Formula & Space group & Functional & Specific surface energy [J/m^2] \\
\hline
In$_2$ZrSe$_3$ (20$\bar{1}$) surface & P2$_1$/m & r²SCAN+rVV10 & 0.25 \\